DFT results

Formula  Space group  Case  Theory  Remark  Result
KHg2  Imma  r2SCAN structure, axes a < b < c  r²SCAN + Boltzmann transport with a constant relaxation time  this method missed its lab check on Hall coefficients for a constant mean free path  ordinary weak-field Hall coefficient at 295 K (negative if electron-like) (field along a) -4.06 ×10⁻¹⁰ m³/C; ordinary weak-field Hall coefficient at 295 K (negative if electron-like) (field along b) -2.24 ×10⁻¹⁰ m³/C; ordinary weak-field Hall coefficient at 295 K (negative if electron-like) (field along c) -2.23 ×10⁻¹⁰ m³/C; ordinary weak-field Hall coefficient at 295 K (negative if electron-like) (averaged over directions) -2.85 ×10⁻¹⁰ m³/C
spinel copper cobalt sulfide  -  r2SCAN-optimized geometry  PBEsol + Boltzmann transport with a constant relaxation time  the same calculation in r2SCAN missed its lab check on Hall coefficients for a constant mean free path  ordinary weak-field Hall coefficient at 295 K (negative if electron-like) 2.39 ×10⁻¹⁰ m³/C
Pt3Al intermetallic  Pm-3m, cubic  r2SCAN-optimized geometry  LAK + Boltzmann transport with a constant mean free path  the same calculation in r2SCAN missed its lab check; the lattice has imaginary phonons at 295 K in one or more functionals  ordinary weak-field Hall coefficient at 295 K (negative if electron-like) 2.08 ×10⁻¹⁰ m³/C
WPt2 intermetallic  Immm, orthorhombic  structure optimized with r2SCAN, axes chosen so that c > b > a  HSE06 + Boltzmann transport with a constant relaxation time  the same calculation in r2SCAN missed its lab check on Hall coefficients for a constant mean free path; so anisotropic that a polycrystal's value can lie far from the mean  ordinary weak-field Hall coefficient at 295 K (negative if electron-like) (field along a) 4.77 ×10⁻¹⁰ m³/C; ordinary weak-field Hall coefficient at 295 K (negative if electron-like) (field along b) 1.03 ×10⁻¹⁰ m³/C; ordinary weak-field Hall coefficient at 295 K (negative if electron-like) (field along c) 1.65 ×10⁻¹⁰ m³/C; ordinary weak-field Hall coefficient at 295 K (negative if electron-like) (averaged over directions) 2.48 ×10⁻¹⁰ m³/C
yttrium cobalt germanide (YCoGe2)  Cmcm, orthorhombic  r2SCAN-optimized geometry with lattice parameters c < a < b  PBEsol + Boltzmann transport with a constant mean free path  the same calculation in r2SCAN missed its lab check; so anisotropic that a polycrystal's value can lie far from the mean  ordinary weak-field Hall coefficient at 295 K (negative if electron-like) (field along a) 2.89 ×10⁻¹⁰ m³/C; ordinary weak-field Hall coefficient at 295 K (negative if electron-like) (field along b) 0.344 ×10⁻¹⁰ m³/C; ordinary weak-field Hall coefficient at 295 K (negative if electron-like) (field along c) 2.00 ×10⁻¹⁰ m³/C; ordinary weak-field Hall coefficient at 295 K (negative if electron-like) (averaged over directions) 1.75 ×10⁻¹⁰ m³/C
Lu5Pb3  P63/mcm  r2SCAN structure  PBEsol + Boltzmann transport with a constant mean free path  the same calculation in r2SCAN missed its lab check  ordinary weak-field Hall coefficient at 295 K (negative if electron-like) (field along a) -9.46 ×10⁻¹⁰ m³/C; ordinary weak-field Hall coefficient at 295 K (negative if electron-like) (field along c) -7.68 ×10⁻¹⁰ m³/C; ordinary weak-field Hall coefficient at 295 K (negative if electron-like) (averaged over directions) -8.87 ×10⁻¹⁰ m³/C
barium palladium antimonide (BaPd2Sb2)  I4/mmm, tetragonal  r2SCAN-optimized geometry  LAK + Boltzmann transport with a constant mean free path  the same calculation in r2SCAN missed its lab check; without dispersion, so weakly bound layers or chains may lie too far apart  ordinary weak-field Hall coefficient at 295 K (negative if electron-like) (field along a) 0.977 ×10⁻¹⁰ m³/C; ordinary weak-field Hall coefficient at 295 K (negative if electron-like) (field along c) -0.689 ×10⁻¹⁰ m³/C; ordinary weak-field Hall coefficient at 295 K (negative if electron-like) (averaged over directions) 0.421 ×10⁻¹⁰ m³/C
BaCu8As4  I4/m  r2SCAN structure  LAK + Boltzmann transport with a constant relaxation time  the same calculation in r2SCAN missed its lab check on Hall coefficients for a constant mean free path; so anisotropic that a polycrystal's value can lie far from the mean  ordinary weak-field Hall coefficient at 295 K (negative if electron-like) (field along a) 4.82 ×10⁻¹⁰ m³/C; ordinary weak-field Hall coefficient at 295 K (negative if electron-like) (field along c) 10.8 ×10⁻¹⁰ m³/C; ordinary weak-field Hall coefficient at 295 K (negative if electron-like) (averaged over directions) 6.82 ×10⁻¹⁰ m³/C
La4CoCd  F-43m  r2SCAN structure  LAK + Boltzmann transport with a constant relaxation time  the same calculation in r2SCAN missed its lab check on Hall coefficients for a constant mean free path  ordinary weak-field Hall coefficient at 295 K (negative if electron-like) -23.9 ×10⁻¹⁰ m³/C
LaAg3Al2 intermetallic  P6/mmm, hexagonal  r2SCAN-optimized geometry  PBEsol + Boltzmann transport with a constant mean free path  the same calculation in r2SCAN missed its lab check  ordinary weak-field Hall coefficient at 295 K (negative if electron-like) (field along a) 1.40 ×10⁻¹⁰ m³/C; ordinary weak-field Hall coefficient at 295 K (negative if electron-like) (field along c) 3.53 ×10⁻¹⁰ m³/C; ordinary weak-field Hall coefficient at 295 K (negative if electron-like) (averaged over directions) 2.11 ×10⁻¹⁰ m³/C
CaPdPb  Pnma  r2SCAN structure, axes b < a < c  r²SCAN + SOC + Boltzmann transport with a constant mean free path  the same calculation in r2SCAN missed its lab check  ordinary weak-field Hall coefficient at 295 K (negative if electron-like) (field along a) 4.82 ×10⁻¹⁰ m³/C; ordinary weak-field Hall coefficient at 295 K (negative if electron-like) (field along b) -2.89 ×10⁻¹⁰ m³/C; ordinary weak-field Hall coefficient at 295 K (negative if electron-like) (field along c) -5.19 ×10⁻¹⁰ m³/C; ordinary weak-field Hall coefficient at 295 K (negative if electron-like) (averaged over directions) -1.09 ×10⁻¹⁰ m³/C
LaPd2Ga2 intermetallic  P4/nmm, tetragonal  r2SCAN-optimized geometry  r²SCAN + Boltzmann transport with a constant mean free path  this method missed its lab check; a lower, magnetic state may exist; the mean Hall coefficient's sign depends on the scattering that is assumed; the bands' parts of the mean Hall coefficient nearly cancel, so unequal scattering could change even its sign; so anisotropic that a polycrystal's value can lie far from the mean  ordinary weak-field Hall coefficient at 295 K (negative if electron-like) (field along a) -1.18 ×10⁻¹⁰ m³/C; ordinary weak-field Hall coefficient at 295 K (negative if electron-like) (field along c) 0.490 ×10⁻¹⁰ m³/C; ordinary weak-field Hall coefficient at 295 K (negative if electron-like) (averaged over directions) -0.625 ×10⁻¹⁰ m³/C
Pd5GaAs  P4/mmm  r2SCAN structure  r²SCAN + SOC + Boltzmann transport with a constant mean free path  the same calculation in r2SCAN missed its lab check  ordinary weak-field Hall coefficient at 295 K (negative if electron-like) (field along a) 2.21 ×10⁻¹⁰ m³/C; ordinary weak-field Hall coefficient at 295 K (negative if electron-like) (field along c) 0.360 ×10⁻¹⁰ m³/C; ordinary weak-field Hall coefficient at 295 K (negative if electron-like) (averaged over directions) 1.59 ×10⁻¹⁰ m³/C
LaB2C2  P4/mbm, tetragonal  r2SCAN-optimized geometry  LAK + Boltzmann transport with a constant relaxation time  the same calculation in r2SCAN missed its lab check on Hall coefficients for a constant mean free path  ordinary weak-field Hall coefficient at 295 K (negative if electron-like) (field along a) -2.65 ×10⁻¹⁰ m³/C; ordinary weak-field Hall coefficient at 295 K (negative if electron-like) (field along c) -3.39 ×10⁻¹⁰ m³/C; ordinary weak-field Hall coefficient at 295 K (negative if electron-like) (averaged over directions) -2.89 ×10⁻¹⁰ m³/C
nickel zinc silicide (Ni2Zn3Si)  Fd-3m, cubic  r2SCAN-optimized geometry  HSE06 + Boltzmann transport with a constant mean free path  the same calculation in r2SCAN missed its lab check  ordinary weak-field Hall coefficient at 295 K (negative if electron-like) 1.91 ×10⁻¹⁰ m³/C
lanthanum osmium boride (LaOs4B4)  P42/n, tetragonal  r2SCAN-optimized geometry  HSE06 + Boltzmann transport with a constant mean free path  the same calculation in r2SCAN missed its lab check  ordinary weak-field Hall coefficient at 295 K (negative if electron-like) (field along a) 5.01 ×10⁻¹⁰ m³/C; ordinary weak-field Hall coefficient at 295 K (negative if electron-like) (field along c) 5.87 ×10⁻¹⁰ m³/C; ordinary weak-field Hall coefficient at 295 K (negative if electron-like) (averaged over directions) 5.30 ×10⁻¹⁰ m³/C
CaCuIn2  Cmcm  r2SCAN structure, axes a < c < b  r²SCAN + Boltzmann transport with a constant relaxation time  this method missed its lab check on Hall coefficients for a constant mean free path  ordinary weak-field Hall coefficient at 295 K (negative if electron-like) (field along a) -2.08 ×10⁻¹⁰ m³/C; ordinary weak-field Hall coefficient at 295 K (negative if electron-like) (field along b) 5.13 ×10⁻¹⁰ m³/C; ordinary weak-field Hall coefficient at 295 K (negative if electron-like) (field along c) 4.37 ×10⁻¹⁰ m³/C; ordinary weak-field Hall coefficient at 295 K (negative if electron-like) (averaged over directions) 2.47 ×10⁻¹⁰ m³/C
Mg5In2 intermetallic  Ibam, orthorhombic  r2SCAN-optimized geometry with lattice parameters c < a < b  r²SCAN + SOC + Boltzmann transport with a constant relaxation time  the same calculation in r2SCAN missed its lab check on Hall coefficients for a constant mean free path  ordinary weak-field Hall coefficient at 295 K (negative if electron-like) (field along a) -1.73 ×10⁻¹⁰ m³/C; ordinary weak-field Hall coefficient at 295 K (negative if electron-like) (field along b) -2.17 ×10⁻¹⁰ m³/C; ordinary weak-field Hall coefficient at 295 K (negative if electron-like) (field along c) -0.147 ×10⁻¹⁰ m³/C; ordinary weak-field Hall coefficient at 295 K (negative if electron-like) (averaged over directions) -1.35 ×10⁻¹⁰ m³/C
HfAg  P4/nmm  r2SCAN structure  r²SCAN + Boltzmann transport with a constant mean free path  this method missed its lab check; a component's sign depends on the scattering that is assumed  ordinary weak-field Hall coefficient at 295 K (negative if electron-like) (field along a) 1.71 ×10⁻¹⁰ m³/C; ordinary weak-field Hall coefficient at 295 K (negative if electron-like) (field along c) 0.066 ×10⁻¹⁰ m³/C; ordinary weak-field Hall coefficient at 295 K (negative if electron-like) (averaged over directions) 1.16 ×10⁻¹⁰ m³/C
lutetium germanide (Lu3Ge4)  Cmcm, orthorhombic  structure optimized with r2SCAN, axes chosen so that c > b > a  HSE06 + Boltzmann transport with a constant mean free path  the same calculation in r2SCAN missed its lab check  ordinary weak-field Hall coefficient at 295 K (negative if electron-like) (field along a) 1.79 ×10⁻¹⁰ m³/C; ordinary weak-field Hall coefficient at 295 K (negative if electron-like) (field along b) 10.5 ×10⁻¹⁰ m³/C; ordinary weak-field Hall coefficient at 295 K (negative if electron-like) (field along c) 6.11 ×10⁻¹⁰ m³/C; ordinary weak-field Hall coefficient at 295 K (negative if electron-like) (averaged over directions) 6.13 ×10⁻¹⁰ m³/C
strontium aluminum germanide (SrAl2Ge2)  P-3m1, trigonal  r2SCAN-optimized geometry  r²SCAN + Boltzmann transport with a constant relaxation time  this method missed its lab check on Hall coefficients for a constant mean free path; its Fermi surface is small, so slight doping could change this greatly; it has a gap, or nearly one, in some functional, so may be no metal; the mean Hall coefficient's sign depends on the scattering that is assumed; so anisotropic that a polycrystal's value can lie far from the mean  ordinary weak-field Hall coefficient at 295 K (negative if electron-like) (field along a) 50.6 ×10⁻¹⁰ m³/C; ordinary weak-field Hall coefficient at 295 K (negative if electron-like) (field along c) 96.7 ×10⁻¹⁰ m³/C; ordinary weak-field Hall coefficient at 295 K (negative if electron-like) (averaged over directions) 66.0 ×10⁻¹⁰ m³/C
D022-TiGa3  I4/mmm  r2SCAN structure  PBEsol + Boltzmann transport with a constant mean free path  the same calculation in r2SCAN missed its lab check; a component's sign depends on the scattering that is assumed  ordinary weak-field Hall coefficient at 295 K (negative if electron-like) (field along a) 2.07 ×10⁻¹⁰ m³/C; ordinary weak-field Hall coefficient at 295 K (negative if electron-like) (field along c) 2.41 ×10⁻¹⁰ m³/C; ordinary weak-field Hall coefficient at 295 K (negative if electron-like) (averaged over directions) 2.19 ×10⁻¹⁰ m³/C
LuPtSn intermetallic  P-62m, hexagonal  r2SCAN-optimized geometry  HSE06 + Boltzmann transport with a constant mean free path  the same calculation in r2SCAN missed its lab check; so anisotropic that a polycrystal's value can lie far from the mean  ordinary weak-field Hall coefficient at 295 K (negative if electron-like) (field along a) 3.62 ×10⁻¹⁰ m³/C; ordinary weak-field Hall coefficient at 295 K (negative if electron-like) (field along c) 29.9 ×10⁻¹⁰ m³/C; ordinary weak-field Hall coefficient at 295 K (negative if electron-like) (averaged over directions) 12.4 ×10⁻¹⁰ m³/C
cesium-I  -  r2SCAN-optimized geometry  r²SCAN + Boltzmann transport with a constant relaxation time  this method missed its lab check on Hall coefficients for a constant mean free path  ordinary weak-field Hall coefficient at 295 K (negative if electron-like) -7.41 ×10⁻¹⁰ m³/C
yttrium ruthenium boride (YRuB2)  Pnma, orthorhombic  structure optimized with r2SCAN, axes chosen so that c > a > b  HSE06 + Boltzmann transport with a constant mean free path  the same calculation in r2SCAN missed its lab check  ordinary weak-field Hall coefficient at 295 K (negative if electron-like) (field along a) 3.89 ×10⁻¹⁰ m³/C; ordinary weak-field Hall coefficient at 295 K (negative if electron-like) (field along b) 8.54 ×10⁻¹⁰ m³/C; ordinary weak-field Hall coefficient at 295 K (negative if electron-like) (field along c) 4.96 ×10⁻¹⁰ m³/C; ordinary weak-field Hall coefficient at 295 K (negative if electron-like) (averaged over directions) 5.80 ×10⁻¹⁰ m³/C
LiCaGe2  Pnma  r2SCAN structure, axes b < a < c  PBEsol + Boltzmann transport with a constant relaxation time  the same calculation in r2SCAN missed its lab check on Hall coefficients for a constant mean free path; so anisotropic that a polycrystal's value can lie far from the mean  ordinary weak-field Hall coefficient at 295 K (negative if electron-like) (field along a) 5.10 ×10⁻¹⁰ m³/C; ordinary weak-field Hall coefficient at 295 K (negative if electron-like) (field along b) 13.4 ×10⁻¹⁰ m³/C; ordinary weak-field Hall coefficient at 295 K (negative if electron-like) (field along c) 5.39 ×10⁻¹⁰ m³/C; ordinary weak-field Hall coefficient at 295 K (negative if electron-like) (averaged over directions) 7.95 ×10⁻¹⁰ m³/C
CaPdSn2 intermetallic  Cmcm, orthorhombic  r²SCAN geometry, a < c < b setting  PBEsol + Boltzmann transport with a constant mean free path  the same calculation in r2SCAN missed its lab check; a component's sign depends on the scattering that is assumed  ordinary weak-field Hall coefficient at 295 K (negative if electron-like) (field along a) -1.26 ×10⁻¹⁰ m³/C; ordinary weak-field Hall coefficient at 295 K (negative if electron-like) (field along b) 4.05 ×10⁻¹⁰ m³/C; ordinary weak-field Hall coefficient at 295 K (negative if electron-like) (field along c) 2.30 ×10⁻¹⁰ m³/C; ordinary weak-field Hall coefficient at 295 K (negative if electron-like) (averaged over directions) 1.70 ×10⁻¹⁰ m³/C
La3HfSb5  P63/mcm  r2SCAN structure  r²SCAN + SOC + Boltzmann transport with a constant mean free path  the same calculation in r2SCAN missed its lab check; without dispersion, so weakly bound layers or chains may lie too far apart; may not be converged; so anisotropic that a polycrystal's value can lie far from the mean  ordinary weak-field Hall coefficient at 295 K (negative if electron-like) (field along a) 11.2 ×10⁻¹⁰ m³/C; ordinary weak-field Hall coefficient at 295 K (negative if electron-like) (field along c) 26.7 ×10⁻¹⁰ m³/C; ordinary weak-field Hall coefficient at 295 K (negative if electron-like) (averaged over directions) 16.4 ×10⁻¹⁰ m³/C
lithium barium magnesium silicide (Li2BaMg2Si2)  R-3m, rhombohedral  r2SCAN-optimized geometry  r²SCAN + SOC + Boltzmann transport with a constant relaxation time  the same calculation in r2SCAN missed its lab check on Hall coefficients for a constant mean free path; its Fermi surface is small, so slight doping could change this greatly; it has a gap, or nearly one, in some functional, so may be no metal  ordinary weak-field Hall coefficient at 295 K (negative if electron-like) (field along a) -147 ×10⁻¹⁰ m³/C; ordinary weak-field Hall coefficient at 295 K (negative if electron-like) (field along c) 81.9 ×10⁻¹⁰ m³/C; ordinary weak-field Hall coefficient at 295 K (negative if electron-like) (averaged over directions) -71.0 ×10⁻¹⁰ m³/C
SrPt2Cd4 intermetallic  P42/mnm, tetragonal  r2SCAN-optimized geometry  HSE06 + Boltzmann transport with a constant mean free path  the same calculation in r2SCAN missed its lab check; a component's sign depends on the scattering that is assumed  ordinary weak-field Hall coefficient at 295 K (negative if electron-like) (field along a) 0.574 ×10⁻¹⁰ m³/C; ordinary weak-field Hall coefficient at 295 K (negative if electron-like) (field along c) -0.220 ×10⁻¹⁰ m³/C; ordinary weak-field Hall coefficient at 295 K (negative if electron-like) (averaged over directions) 0.309 ×10⁻¹⁰ m³/C
IrGa2  Cmcm  r2SCAN structure, axes a < c < b  r²SCAN + Boltzmann transport with a constant relaxation time  this method missed its lab check on Hall coefficients for a constant mean free path; the mean Hall coefficient's sign depends on the scattering that is assumed; so anisotropic that a polycrystal's value can lie far from the mean  ordinary weak-field Hall coefficient at 295 K (negative if electron-like) (field along a) -6.65 ×10⁻¹⁰ m³/C; ordinary weak-field Hall coefficient at 295 K (negative if electron-like) (field along b) 3.06 ×10⁻¹⁰ m³/C; ordinary weak-field Hall coefficient at 295 K (negative if electron-like) (field along c) 2.77 ×10⁻¹⁰ m³/C; ordinary weak-field Hall coefficient at 295 K (negative if electron-like) (averaged over directions) -0.274 ×10⁻¹⁰ m³/C
LuNiAl intermetallic  P-62m, hexagonal  r2SCAN-optimized geometry  r²SCAN + Boltzmann transport with a constant mean free path  this method missed its lab check; a component's sign depends on the scattering that is assumed; the bands' parts of the mean Hall coefficient nearly cancel, so unequal scattering could change even its sign; so anisotropic that a polycrystal's value can lie far from the mean  ordinary weak-field Hall coefficient at 295 K (negative if electron-like) (field along a) 0.968 ×10⁻¹⁰ m³/C; ordinary weak-field Hall coefficient at 295 K (negative if electron-like) (field along c) -0.181 ×10⁻¹⁰ m³/C; ordinary weak-field Hall coefficient at 295 K (negative if electron-like) (averaged over directions) 0.585 ×10⁻¹⁰ m³/C